Computed values

Within RPBE//r2SCAN+rVV10, a neutral Pb atom on Si's site in clean Si(001)-2×1, with its top layer of As (2.36 nm² cell) (remark: r2SCAN+rVV10 missed its lab check; includes a rearrangement of the surface) is found to have a segregation energy from the ninth atomic layer to the third atomic layer (under a dimer row) (negative if favourable) of 0.29 eV.